## parallel bilayer of H-WTe2 on GaS sliding from AbbA BcB to AbbA CaC stacking, stacking order: bottom → top, anions: uppercase, in-plane lattices: strained to match
r2SCAN+rVV10 results
remark: not checked against measurements
lattice constant a: 3.559 angstrom
ε_biax(GaS layer): -0.49 %
biaxial strain of the H-WTe2 layer: 0.51 %
change in the potential step ΔV = V(vacuum above) − V(vacuum below): 53.3 mV
2D ferroelectric polarization (half the magnitude of the out-of-plane dipole change per area on switching): 0.236 pC/m
interlayer binding energy (in AbbA CaC stacking): 18.17 meV/Å²

## substitutional Ga on an Si site near the amorphous SiO2/amorphous InGaZnO4 interface, 1.0 Å from interface 2 in a-SiO2, coordinated by 4 O
hybrid DFT (HSE06) results
remark: one site in one model; involves a charge at which the stack's own anions bond to each other; this method missed its lab check
E(+1/-1) − EV, with EV of amorphous InGaZnO4: 1.11 eV
trap level (+1/-1) below EC of a-InGaZnO4: 1.51 eV
E(+1/-1) − EV, with EV of amorphous SiO2: 2.20 eV
trap level (+1/-1) below EC of a-SiO2: 5.27 eV

## InGaZnO4 quenched into the amorphous state at 270 K ps⁻¹, In atom (neighbours O at 2.09, 2.11, 2.11, 2.14 and 2.21 Å; nearest metal Ga at 3.12 Å; 4.6 Å from the defect) at an O vacancy holding one H (charge 0; as H on metal; the missing O was bonded to 2 In and 1 Ga; nearest metals Ga at 1.9 Å, In at 2.3 Å, Zn at 2.7 Å, In at 2.7 Å and In at 3.6 Å)
HSE06 on r2SCAN geometries results
remark: not checked against measurements; a learned potential made the glass; it may ionize in a larger cell; this method's Ga and In couplings were 30 to 70% too small in two measured radicals; the isotropic part lacks core polarization; this form is never the stable one in HSE06
isotropic hyperfine constant A_iso of ¹¹⁵In: 111 MHz
principal value of A(¹¹⁵In) with the smallest magnitude: 109 MHz
¹¹⁵In hyperfine interaction along the principal axis of second-strongest coupling: 110 MHz
¹¹⁵In A-tensor principal value (largest by absolute value): 115 MHz

## a-In-Ga-O (cation ratio In:Ga = 1:2), O atom (bonded to 4 In at 2.13 to 2.34 Å), quenched structure 6, no defects
LAK on r2SCAN geometries results
remark: such values missed their lab check; a learned potential made the glass
¹⁷O quadrupolar coupling constant C_Q: -2.91 MHz

## α-PdCl2 (110), reaction Pd(NMe2)* + Cl* + HNMe2(g) → Pd(NMe2)2* + HCl(g) at a top Pd atom (originally bonded to 4 Cl), lateral cell area of 1.55 nm²
rev-vdW-DF2//r2SCAN+rVV10 results
remark: not checked against measurements
reaction energy ΔE for taking up the ligand: 0.14 eV

## an extra Rh atom in amorphous La2Si2O7, charge +3, Fermi level at mid-gap, mean over cells' lowest sites
r2SCAN+rVV10 on r2SCAN geometries results
remark: not checked against measurements; a learned potential made the glass
insertion energy relative to bulk Rh: 3.49 eV
formation energy with μ_Rh set to the energy of an isolated Rh atom: -2.30 eV

## Ge (Fd-3m), Au on Ge's site at the perfect screw dislocation, Burgers vector 1/2⟨110⟩, line along ⟨110⟩, core structure: glide set, reconstructed with a double period, one defect per 16.1 Å of line
HSE06 on r2SCAN geometries results
remark: the same calculation in r2SCAN missed its lab check in Si; an electronic state is unsure
defect–dislocation interaction energy at defect charge q = -1, with attraction counted as positive: 1.53 eV
defect–dislocation interaction energy at defect charge q = 0, with attraction counted as positive: 1.51 eV

## polar orthorhombic Pca2₁ ZrO2 with an O vacancy at the 180° domain wall on (100), opposite tetragonal pattern on the two sides of the wall, polar layers matched, in the 0 charge state, at (0.25, 0.25, 0.25) of the non-polar parent cell, 4-fold O position, 51 Å² wall area per defect, oxygen crosses the cation plane during wall motion
HSE06 on r2SCAN+rVV10 geometries results
remark: not checked against measurements
domain-wall step barrier through the defect, easier direction: 0.061 eV
domain-wall step barrier through the defect, harder direction: 0.182 eV
overall activation energy for the domain wall to cross the defect, easier direction: 0.197 eV
overall energy barrier for the domain wall to pass the defect, harder direction: 0.201 eV
activation energy for motion of an equal area of pristine domain wall: 0.079 eV

## silicon-rich hydrogenated amorphous silicon nitride (SiN:H) with 13% H (modelled as Si52N56H16), reaction Si-Si + NH3 → Si-NH2 + H-Si of one molecule with one Si-Si bond, at one 2.6 Å bond picked for a low transition state, with the attacked Si bonded to 2 N and 2 Si, and the leaving Si to 1 N and 3 Si at angles of 109°, 112° and 126° to the bond
r2SCAN on r2SCAN+rVV10 geometries results
remark: barely checked against measurements; the glass is a bond-switching model; probably about 0.2 eV too low, to judge by coupled cluster on molecules; a higher saddle may lie on the way
saddle-point energy (isolated molecule + pristine glass taken as zero): 0.72 eV
energy barrier relative to the most stable pre-reaction complex at the bond: 1.05 eV

## a-In-Zn-O (cation ratio In:Zn = 1:3), In atom (with a share of the trapped electrons; neighbours O at 2.12, 2.23, 2.26, 2.26 and 2.45 Å; nearest metal In at 3.04 Å; 2.0 Å from the defect) at an O vacancy (charge 0; the missing O was bonded to 2 In and 2 Zn; nearest metals In at 1.5 Å, In at 2.0 Å, Zn at 2.5 Å, Zn at 2.9 Å and Zn at 3.0 Å)
r2SCAN ΔSCF results
remark: not checked against measurements; a learned potential made the glass; includes a lasting rearrangement of the glass
In 3d XPS binding energy shift vs. the mean over In atoms in the defect-free film: -0.21 eV

## breaking of the Si-Ge bond in a cluster model of SiGe, Si(OH)3-Ge(SiH3)3, on reaction with HF2⁻ in the aqueous phase, associative pathway, 3 additional explicit waters, etchant concentration 1 mol/L
PBE0-D3(BJ)/SMD//B3LYP-D4 results
remark: this method missed its lab check
Gibbs free energy of the reactant complex relative to the separated reactants at 25 °C: 7.3 kJ mol⁻¹
G(TS1) − G(separated reactants) for Si–F bond formation with H transfer at 25 °C: 51.7 kJ mol⁻¹
G_rel of the 1st intermediate (adduct, T = 25 °C, referenced to separated reactants): 28.3 kJ mol⁻¹
ΔG(IM2) relative to isolated reactants (bond cleaved, new group on central atom, T = 25 °C): -17.0 kJ mol⁻¹
free energy of the third activated complex (H transfer) relative to the sum of the individual reactant free energies at 25 °C: 7.8 kJ mol⁻¹
Gibbs energy ΔG of the post-reactive complex relative to the reactants at infinite separation (25 °C): -71.2 kJ mol⁻¹

## gaseous Pt(CH3C(O)O)Cl(CO)2
ωB97X-D3(BJ) results
remark: a species has a lower, rearranged form
dipole moment μ: 3.79 D

## Al2O3 on SiO2 (both amorphous), O atom (bonded to 1 H at 0.99 Å and 2 Al at 1.82 to 1.83 Å; bonded to the added H; 4.6 Å into the amorphous Al2O3 from the interface) at an O vacancy with added 2 H (charge +2; 3.0 Å into the amorphous Al2O3 from the interface) in a stack
r2SCAN ΔSCF on HSE06 geometries results
remark: atoms' shifts narrowly missed their lab check; one small model of the interface
O 1s core-level shift relative to the same atom in the defect-free structure: 4.55 eV

## pristine Mo(110) slab, band of the antisymmetric deformation of CH3 bonded to N (the lower in wavenumber of 2 such; 2 modes per cell) at the reacting site before the step NMe2* → NMe* + CH3* (earlier: NMe2 is adsorbed alone), lateral cell size 1.1 nm²
r2SCAN+rVV10 results
remark: not checked against measurements
surface-normal component of the infrared intensity per cell: 0.0 km/mol

## threefold-coordinated Ge atom bonded to two Ge and one O, close to the HfO2/Ge(001) interface, 0.4 Å into the Ge from interface 2, the lower (001) face of Ge against HfO2, total charge 0, reaction: Ge-H + H2O → Ge-OH + H2
RPBE results
remark: one path at one site in one model; an end point may not be fully relaxed; may include a change elsewhere in the stack; more than one step, with one saddle converged; no saddle lies above both ends; not checked against measurements
energy at the top of the reaction barrier, taking the isolated uncharged passivated site plus H2O in vacuum as zero: 0.97 eV

## bare monoclinic WO3(001), etch step *OH + *OH → *O + H2O(g) (H2O forming from OH and a neighbouring OH; once the site has reacted with 2 HF), 1.08 nm² cell
rev-vdW-DF2//r2SCAN+rVV10 results
remark: not checked against measurements; a better way to the gas may need less
energy change on desorption of the gaseous product: 2.05 eV

## ZnCl2* on W(110)
detailed balance with unit sticking on rev-vdW-DF2 results
remark: this method missed its lab check on binding energies; some starts fell apart, so it may be short-lived
log10 of the rate constant for desorption in s⁻¹ at 200 °C: -7.7
log10 of the rate constant for desorption in s⁻¹ at 300 °C: -3.8
log10 of the rate constant for desorption in s⁻¹ at 400 °C: -1.0

## a-In-Zn-O (cation ratio In:Zn = 1:5), O atom (neighbours Zn at 1.95 Å (which has 4 O), Zn at 2.02 Å (5 O), Zn at 2.06 Å (5 O), In at 2.29 Å (4 O); 2.26 Å from the defect) at an O vacancy with one H 4.0 Å away (charge -1; as H on metal; the missing O was bonded to 4 Zn; the metals nearest to the vacant site are In at 1.9 Å, Zn at 2.0 Å, Zn at 2.0 Å, Zn at 2.0 Å and In at 3.2 Å)
DFT (r2SCAN) results
remark: such values missed their lab check; a learned potential made the glass; it may ionize in a larger cell; metals trap two of the electrons, and in HSE06 such forms are almost never as stable as charge +1
¹⁷O quadrupolar coupling constant C_Q: 3.36 MHz
quadrupolar asymmetry parameter ηQ: 0.22

## orthorhombic Hf0.5Zr0.5O2(100) slab supported on non-crystalline SiO2, Hf atom (bonded to 6 O at 2.08 to 2.19 Å; 2.2 Å from the defect's centre; 3.5 Å into the orthorhombic Hf0.5Zr0.5O2 from the interface) at an O vacancy (charge +1; spin moment 1 μB; 4.5 Å into the orthorhombic Hf0.5Zr0.5O2 from the interface) in a stack
PBEsol ΔSCF on HSE06 geometries results
remark: atoms' shifts narrowly missed their lab check; one small model of the interface; the alloy is an ordered stand-in; the frozen core made Hf's shifts 21% too large in test molecules
Hf 4f ΔBE, initial-state part (with defect minus without, same atom): 0.25 eV

## substitutional Mg on an Ga site near the amorphous HfO2/amorphous InGa3Zn2O8 interface, 0.5 Å from interface 2 in a-InGa3Zn2O8, coordinated by 4 O
TASK results
remark: one site in one model; involves a charge at which the stack's own anions bond to each other; the same calculation in HSE06 missed its lab check
E(+1/-1) − EV, with EV of amorphous InGa3Zn2O8: 0.37 eV

## cubic AlAs (F-43m), Al primary knock-on atom (PKA), E_PKA = 29.7 eV, one run, T = 0 K, 144 atoms, CN = 4 (As), initial velocity along [-1 0.15 0.55], 46° off the PKA→bonded neighbor vector, impact parameter b = 1.1 Å to As 4.6 Å ahead
r2SCAN molecular dynamics results
time to peak potential energy: 158.2 fs
distance between the recoiling atom and its original site at the time of maximum PE: 2.77 angstrom
shortest Al-Al interatomic distance in the supercell during the trajectory: 2.01 angstrom
closest approach between any aluminum atom and any arsenic atom in the cell: 1.52 angstrom
shortest As-As interatomic distance in the supercell during the trajectory: 2.15 angstrom

## pristine (111) facet of Rh, ordered monolayer of the phosphonic acid C12H24F3O3P (R-PO(OH)2 → RPO3H* + ½ H2, R = 12,12,12-trifluorododecyl), grafting density 3.22 molecules/nm², 1 per simulation cell
BEEF-vdW on rev-vdW-DF2 geometries results
remark: this kind of calculation missed its lab check; such changes were mostly too negative
work function shift ΔΦ on coating: -0.64 eV

## silicon (111) passivated with hydrogen except at the sites involved, reaction Br* + H* → HBr(g) (recombinative desorption) at two neighbouring top atoms (Si-Br and Si-H), periodic cell with a 1.15 nm² cross section
r2SCAN+rVV10 results
reaction-induced change in the cell's outward surface dipole, with any gaseous byproduct removed, relative to the surface before the step: 0.10 e Å

## 0.781 at.% S-substituted Ge (Fd-3m, impurity density 3.4×10²⁰ cm⁻³), periodically repeated neutral dopants, lattice constants fixed at the undoped r2SCAN values, no SOC, L-point conduction band edge
DFT (r2SCAN) results
remark: not checked against measurements; its carriers are neither clearly free nor bound
valence-band shift ΔEv relative to the undoped crystal, aligned at the host cores: -0.055 eV
band-unfolding weight of the VBM state: 96 %
S contribution to the valence band maximum: 0.8 %
doping-induced conduction band edge shift (aligned at the host cores): -0.081 eV
retained spectral weight at the conduction band minimum (CBM): 89 %
S contribution to the conduction band minimum: 1.3 %